Computed values

With DD-r2SCAN, we obtain for a substitutional zinc impurity at the silicon site (Zn(Si)) in alpha-quartz silica (space group P3₂21, No. 154) (N↑ − N↓ equivalent to 1 μB at q = +1 and 0 μB at q = 0, higher-lying local minimum at q = +1) (remark: it has rearranged away from the named sites; the same atoms are lower as another defect; one vibration describes it poorly; such values missed their lab check) a Huang–Rhys factor S for relaxation in charge state +1 from the geometry of charge state 0 of 68, an effective vibrational quantum ħΩ at charge +1 along the generalized coordinate Q between charge states +1 and 0 of 19 meV, a Huang–Rhys factor S for relaxation in charge state 0 from the geometry of charge state +1 of 110, an effective vibrational quantum ħΩ at charge 0 along the generalized coordinate Q between charge states +1 and 0 of 16 meV, a PL FWHM (0 K, electron capture, initial charge +1) of 0.56 eV and a photoluminescence linewidth at 0 K for recombination of a valence-band hole with the defect in charge state 0 of 0.51 eV.

Calculations on the reaction Si-O + NH3 → Si-NH2 + H-O of one molecule with one Si-O bond in amorphous organosilicate dielectric (SiCOH) averaging 0.33 methyl groups per silicon atom (simulated as Si₃₀C₁₀O₅₅H₃₀) (for cleavage of one 1.63 Å bond selected for a low transition-state energy, where the attacked Si has 4 O neighbors and the departing O has 2 Si neighbors, with an Si–O–Si angle of 126°) with r2SCAN+rVV10 (remark: barely checked against measurements; the glass is a bond-switching model; probably about 0.2 eV too low, to judge by coupled cluster on molecules) yield a transition-state energy relative to the gas-phase molecule and pristine glass of 0.55 eV and an energy barrier relative to the most stable pre-reaction complex at the bond of 0.98 eV.